Computed values

formula; space group; case; method; remark; result
reaction Ta(NH3)Cp(CO)2* → Ta(NH3)Cp(CO)* + CO* on N-terminated ε-TaN(10-11); -; -; harmonic transition-state theory on r2SCAN+rVV10//rev-vdW-DF2; "the same calculation in rev-vdW-DF2 missed its lab check on barriers; the barrier may be far too high, as the path may not begin at the reactant's lowest pose; an earlier saddle may be higher"; log10 of the reverse rate constant in s⁻¹ at 300 °C, per site at unit coverages 5.7
the gas-phase reaction AlEt3 + H2S → AlEt2(SH) + C2H6; -; -; transition-state theory on PBE0-D3(BJ); "not checked against measurements; the barrier from the reactants' complex may be much higher"; "log10 of the pseudo-first-order rate constant in s⁻¹ at 100 Pa of co-reactant and 200 °C 2.7; log10 of the pseudo-first-order rate constant in s⁻¹ at 100 Pa of co-reactant and 300 °C 2.6; log10 of the pseudo-first-order rate constant in s⁻¹ at 100 Pa of co-reactant and 400 °C 2.6"
bare ruthenium(0001); -; "reaction HfCl4 → HfCl3* + Cl* at a full inhibitor layer of butylamine (bound by BuNH2 → C4H10N* + ½ H2; 2.5 per nm²), less one molecule per cell,, lateral cell area 1.57 nm², under 10 Pa of gas"; transition-state theory on optB88-vdW//r2SCAN+rVV10; "not checked against measurements; with estimated vibrations"; "Arrhenius activation energy of the reaction from the adsorbed state at 250 °C 0.22 eV; log10(k/s⁻¹) from the adsorbed state at 250 °C 11.0; log10 of the back-reaction rate constant in s⁻¹ at 250 °C 11.9; log10 of forward reaction events per site per second at 250 °C, disregarding the reverse reaction 4.1"
dried amorphous SiO2, with strained, exposed Si and 1.4 free OH per nm²; -; "C atom (in CH3O; bonded to 3 H and O) of reacted Hf(OMe)4 (split into C3H9HfO3 (on O and Si) and CH3O (on Si)), coverage 0.69 per nm²"; r2SCAN ΔSCF on r2SCAN+rVV10 geometries; "its lab check passed, but had no case like this; one small patch, and a learned potential made the glass; the surface is metastable, as it has a lower form; other products may be lower"; C 1s XPS binding energy referred to the vacuum level of the surface before adsorption and calibrated to a single measured peak 291.89 eV
gaseous RuOCl2; -; name: dichlorooxoruthenium; ωB97M-V//ωB97X-D3(BJ); a ground state's spin is unsure; spin multiplicity of the lowest electronic state 1
gas-phase reaction Ti(CH3CH(CH3)O)4 → TiH(CH3CH(CH3)O)3 + CH3C(CH3)O; -; -; ωB97M(2)//PBE0-D3(BJ); "the same calculation in ωB97M-V missed its lab check on main-group barriers; the saddle lies below the separated products"; enthalpy of activation at 298 K for a single step 190.3 kJ mol⁻¹
amorphous In-Ga-Zn-O (In:Ga:Zn = 1:3:6); -; "O atom (bonded to 1 Ga and 2 Zn; 3.47 Å from the defect) at interstitial H (charge -1; as H on metal; nearest metals Ga at 1.6 Å, In at 2.4 Å, Zn at 2.9 Å, Ga at 2.9 Å and Ga at 3.0 Å)"; LAK on r2SCAN geometries; "such values missed their lab check; a learned potential made the glass; usually not the lowest form at this charge"; nuclear quadrupole coupling constant C_Q of ¹⁷O 4.46 MHz
gas-phase dissociative ionization e⁻ + AlMePh → AlPh + CH3⁺ + 2 e⁻; -; -; CCSD(T)//ωB97X-D3(BJ); not checked against measurements; thermochemical threshold at 0 K 11.65 eV
silicon-doped tetragonal-phase HfO2 (P42/nmc), doping level 6.25% of cation sites; -; in-plane lattice fixed to the polar phase's (111) plane at +1% biaxial strain, most stable orientation of this phase, one Hf30Si2O64 special quasirandom structure; r2SCAN+rVV10; the tetragonal cell is distorted, and is tetragonal only on average; "cell volume per cation 33.02 Å^3; mean in-plane stress (tensile positive) -0.9 GPa"
the gas-phase reaction CH3OH → HCHO + H2; -; -; transition-state theory on CCSD(T)//PBE0-D3(BJ) with Lindemann falloff; the same calculation in ωB97M-V missed its lab check on main-group rates; log10 k (s⁻¹) at 300 °C in 100 Pa N2 -21.7
unfunctionalized TiN(100); -; ordered monolayer of the phosphonic acid C4H11O3P (R-PO(OH)2 → RPO3* + H2, R = butyl), molecules packed at 4.48 per nm², 2 to a cell; optB88-vdW on rev-vdW-DF2 geometries; not checked against measurements; ΔE_rxn per molecule (vs uncoated surface + gas, negative if favourable) -3.25 eV
defect-pyrochlore-structured PbSnO3; -; cell relaxed at zero pressure; PBEsol; "not checked against measurements; the defect-pyrochlore cell's phonons weren't tested"; excess energy over the perovskite form 254.2 meV per formula unit
polar orthorhombic (Pca21) Hf0.5Zr0.5O2 with Ti on 6.25% of the cation sites; -; (001) film at +2% biaxial strain, one quasi-random Hf15Zr15Ti2O64 cell, uniform polarization reversal through the tetragonal structure; PBEsol; "not checked against measurements; the tetragonal structure is no minimum here, so the path may pass by others"; "ΔE between final and initial polarization states, E_final − E_initial, with dopants kept on their original sites 2.6 meV per formula unit; Ps along c (ΔP/2) 44.1 μC cm⁻²"
reaction Co(NH2)(g) + e⁻ → Co⁻(g) + NH2(g); -; -; ωB97M-V//ωB97X-D3(BJ); "not checked against measurements; spin-contaminated"; thermochemical threshold at 0 K 1.99 eV
Al2O3 (amorphous, 7.2 surface OH per nm²); -; "surface Al atom (bonded to 5 O, and to O of the adsorbate; 2.0 Å below the adsorbate-free surface's top heavy atom) beside intact adsorbed BuOH, adsorbed at a surface density of 0.90 × 10¹⁴ per cm²"; PBEsol ΔSCF on r2SCAN+rVV10 geometries; "one small patch, and a learned potential made the glass; the surface is metastable, as it has a lower form"; Al 2p3/2 binding energy shift relative to the substrate peak 0.73 eV
c-In2O3; -; vanadium substituting for indium, defect charge +2, In site with CN = 6, host d(In–O) = 2.13–2.23 Å; r2SCAN; such values missed their lab check; "mean O 1s BE shift vs. defect-free bulk in the initial-state approximation (2 atoms 1.8 Å from the defect centre, lower-valued of 2 groups at this distance) 1.41 eV; oxygen 1s initial-state chemical shift in binding energy, referenced to the perfect lattice and averaged over the 2 atoms in the higher-valued of 2 distinct sets lying 1.8 Å from the centre of the defect 1.50 eV; initial-state O 1s core-level shift (CLS) in binding energy vs. pristine bulk, mean over 2 atoms 2.3 Å from the defect centre 0.66 eV"
reaction NiCp(NO)(g) + Si2H6(g) → NiSi2(s) + 2 C2H2(g) + CO(g) + 2 H2(g) + NH3(g); -; -; RPBE//rev-vdW-DF2; this method missed its lab check, putting depositions too far uphill; "E_elec(products) − E_elec(reactants) 1.12 eV; Gibbs free energy of reaction at 200 °C and 1 bar partial pressure of each gas -1.65 eV; Gibbs free energy of reaction at 300 °C and 1 bar partial pressure of each gas -2.19 eV; Gibbs free energy of reaction at 400 °C and 1 bar partial pressure of each gas -2.74 eV"
aqueous cleavage of the Si-Si bond of SiH-Si at a corner of a ten-atom cage cut from silicon and capped with H, as on a (111) face (a cluster model of silicon) by HF; -; explicit solvation by 3 further H2O, 1 mol dm⁻³ etchant, by an associative mechanism; r2SCAN-D4/SMD//B3LYP-D4; "this method missed its lab check; the change with temperature is unreliable"; base-10 logarithm of the per-bond Eyring rate in s⁻¹ at 80 °C and an etchant concentration of 1 mol L⁻¹ -7.6
CoSi2; Fm-3m; -; PBEsol on rescaled r2SCAN geometries; -; bulk N(EF) 0.337 states/(eV atom)
wz-GaN with a cation-site Sc concentration of 50%; -; (0001)-oriented film at +3% biaxial strain, single Ga24Sc24N48 special quasirandom structure; r2SCAN+rVV10; -; "mean in-plane Born effective charge of Ga (plane normal to c) 2.81 e; average Born effective charge of Ga, ∥ c 2.97 e; mean in-plane Born effective charge of Sc (plane normal to c) 3.07 e; average Born effective charge of Sc, ∥ c 3.53 e; mean in-plane Born effective charge of N (plane normal to c) -2.94 e; average Born effective charge of N, ∥ c -3.25 e"
gaseous AlMe3(NCMe); -; name: (acetonitrile)trimethylaluminium; binary-encounter-Bethe (BEB) theory on Hartree-Fock orbitals with an ωB97M-V threshold; not checked against measurements; "peak value of the total electron ionisation cross-section Q_ion 19.1 Å²; electron energy at the ionization cross section maximum 70 eV"
tetragonal (P42/nmc) ZrO2 with Al on 6.25% of the cation sites and V on 6.25% of the cation sites; -; stress-free, one quasi-random Zr28Al2V2O64 cell; r2SCAN+rVV10; the tetragonal cell is distorted, and is tetragonal only on average; "Bader charge of Al (average) 2.59 e; Bader charge of Zr (average) 2.69 e; Bader charge of V (average) 2.31 e; Bader charge of O (average) -1.33 e"
hexagonal GaN; -; Mn_Ga–V_Ga pair, total magnetic moment 5 μB for q = 0 and 4 μB for q = -1; HSE06; "the spin is unsure; the carrier changes its orbital on the way; such barriers missed their lab check, and real ones can be far lower"; Eb (Marcus), electron capture, q = 0 0.74 eV
HfZrO4; P21; interstitial Na, an ordered alloy; HSE06; "the carriers may be the host's own; a lower state may be missing; a further charge may be stable; this method missed its lab check"; "max. stable charge state q 1 e; q_min (lowest stable charge state) 0.00 e"
gas-phase reaction Hf(NMe2)3(OiPr) → Hf(NMe2)3(OH) + propene; -; -; transition-state theory on PBE0-D3(BJ); not checked against measurements; "log10[k∞(200 °C)/s⁻¹] -16.0; log10[k∞(300 °C)/s⁻¹] -10.8; log10[k∞(400 °C)/s⁻¹] -7.2"
the aqueous cleavage of the Si-Si bond of Si(SiH3)F2-SiH3 (a cluster model of silicon) by F⁻ with NH4⁺; -; 3 further explicit waters, etchant at 1 mol/L, its parts already together, associative path; DLPNO-CCSD(T)/CBS//B3LYP-D4 plus ωB97M-V/SMD solvation; "this method missed its lab check; the change with temperature is unreliable"; log₁₀(k_TST/s⁻¹) per bond (80 °C, [preassociated etchant] = 1 M) 2.7
bare tungsten(110); -; "MoOCl4 adsorbed on a full inhibitor layer of butylphosphonic acid (bound by BuPO3H2 → PC4H10O3* + ½ H2; 5.4 per nm²), 1.48 nm² surface unit cell"; rev-vdW-DF2//r2SCAN+rVV10; "not checked against measurements; the adsorbed precursor is ionized, so this holds only at about one per cell"; ΔE_ads for the molecularly adsorbed state (negative = stable) -1.95 eV
DMAC (AlMe2Cl) on bare Ta(110); -; coverage 0.81 × 10¹⁴ cm⁻², molecular state; vdW-DF2; at best metastable, as a reacted form is lower in r2SCAN+rVV10; minimum Cl-Ta distance between adsorbate Cl and surface Ta 2.52 Å
fourth transition state in the aqueous cleavage of the Si-O bond of SiF3-OSi(OH)3 (a cluster model of SiO2) by NH2O⁻; -; "3 further explicit waters, etchant at 1 mol/L, associative path; at this point: Si-O breaks and H transfer"; ωB97M-V/SMD//B3LYP-D4; -; "Si(central)–O(leaving) Wiberg index 0.16; IAO-derived charge of the silicon center 1.95 e; partial charge on the leaving oxygen from intrinsic atomic orbital analysis -0.90 e"
gas-phase dipolar dissociation e⁻ + CF2CFCF2 → C2F3⁻ + CF2⁺ + e⁻; -; parent molecule: pentafluoroallyl radical; ωB97M-V//ωB97X-D3(BJ); not checked against measurements; thermochemical threshold at 0 K 12.24 eV
NH2/OH/NH-terminated amorphous Si2N2O (1.7, 3.4 and 3.4 groups/nm², respectively); -; reaction O-H* + Ge2H6 → O-GeH2(GeH3)* + H2, 1.18 nm² surface unit cell; rev-vdW-DF2//r2SCAN+rVV10; "not checked against measurements; its edge-sharing tetrahedra may be unusually reactive; one patch of a glass that a learned potential made; the slab has a lower form"; "energy of the adsorbed products relative to the separated reactants -0.23 eV; reaction energy from the separated reactants to the separated products -0.18 eV; annealed-surface reaction energy, separated reactants to separated products -0.28 eV; E_des of the gaseous product 0.06 eV"
gas-phase reaction ZnBr2 + H2O → ZnBr(OH) + HBr; -; -; PBE0-D3(BJ); not checked against measurements; "ΔH(298 K) of reaction 106.7 kJ mol⁻¹; molar reaction entropy Δ_rS_m at 298 K and 1 bar 14 J/(mol K)"